Simulation summary

With DFT (r2SCAN), we obtain for Si: silicon with 3 Si removed, in charge state −2, structure e8e39d an E − E_initial of -1.46 eV.